First-principles data

Compound	Space group	System	Method	Remark	ΔEf [eV atom⁻¹]	lab value
KBaP	F4̄3m, No. 216	-	PET-OMAD-S (machine-learned potential)	-	-0.7	-
TaNi₆Cd	P4/mmm, No. 123	-	LAK	doubtful: it includes the strain energy of another functional's geometry	0.0	-
Mn₆C₂O	P4₂/mnm, No. 136	-	PBEsol	-	-0.2	-
EuNiSn3	I4mm	-	r2SCAN	doubtful: it includes the strain energy of another functional's geometry	-0.5	-
Cs2NiTeO6	P-3m1	-	r2SCAN	-	-1.4	-
AgIn₄I₅	R3̄m, No. 166	-	r2SCAN	-	-0.6	-
MgLa2C2	I4/mmm	-	OFR2	-	0.0	-
SnIn₆Te₁₀	R3̄m, No. 166	-	rVV10	-	-0.2	-
H4MnP3NS6	R3	-	PET-OMat-S (machine-learned potential)	-	-0.3	-
ZrNbFe₃Co	R3m, No. 160	-	r2SCAN	doubtful: it includes the strain energy of another functional's geometry	0.0	-
Cd₇STe₆	I4̄m2, No. 119	-	mBEEF	doubtful: it includes the strain energy of another functional's geometry	-0.6	-
InGaPSb	Pmmm, No. 47	-	RPA@r2SCAN	doubtful: it includes the strain energy of another functional's geometry	0.3	-
B4 magnesium sulfide	-	started as wurtzite	vdW-DF-cx	doubtful: it includes the strain energy of another functional's geometry	-1.5	MgS (Fm-3m): formation enthalpy -346 kJ/mol (298.15 K)
ZnAs2	Pa-3	-	PBEsol	-	0.1	ZnAs2 (P21/c): formation enthalpy -41.8 kJ/mol (single crystal, 298.15 K)
La₂Pd₄Pt₂Al	C2/m, No. 12	-	vdW-DF3-opt2	doubtful: it includes the strain energy of another functional's geometry	-0.9	-
Ca₂IrPdZn	Imm2, No. 44	-	vdW-DF2	doubtful: it includes the strain energy of another functional's geometry	-0.7	-
ordered Cu₂In₀.₅Al₀.₅	C2/m, No. 12	-	PBEsol	-	-0.1	-
Y₈Fe	P6̄2m, No. 189	-	SevenNet-l3i5 (machine-learned potential)	-	0.0	-
ZnAl₂GeO₆	P6̄m2, No. 187	-	r2SCAN	-	-2.2	-
Sn₅Se₆	R3̄m, No. 166	-	SCAN	doubtful: it includes the strain energy of another functional's geometry	-0.4	-
Fe₃Ni	P4/mmm, No. 123	-	r2SCAN	-	0.0	-
Hf₂TaNbCr₈	P4̄m2, No. 115	-	HSE06	-	0.6	-
Hf₃ZrN₂Te₂	P3m1, No. 156	-	HSE06	-	-1.1	-
C2H6N10S2	P-1	-	r2SCAN+D3(BJ)	-	0.2	-
HfSi₄C₄Sn	Cm, No. 8	-	r2SCAN+rVV10	doubtful: it includes the strain energy of another functional's geometry	0.1	-
cadmium zirconate (CdZrO₃)	R3̄, No. 148	-	SCAN	doubtful: it includes the strain energy of another functional's geometry	-2.8	-
iridium disulfide (IrS₂)	P4₂/mnm, No. 136	-	HSE06	doubtful: it includes the strain energy of another functional's geometry	-0.2	IrS2 (Pnma): formation enthalpy -138 kJ/mol
BaPt₂Ge	P6₃/mmc, No. 194	-	PBEsol	-	-0.7	-
Ca₂CdO₂I₂	C2/m, No. 12	-	r2SCAN	-	-2.1	-
Co2Pt2Ni3	Cm	-	BEEF-vdW	doubtful: it includes the strain energy of another functional's geometry	-0.1	-
YAl₂GaN₄	Cmmm, No. 65	-	SevenNet-l3i5 (machine-learned potential)	-	-0.8	-
CePdSi	P6₃/mmc, No. 194	-	r2SCAN	-	-0.9	-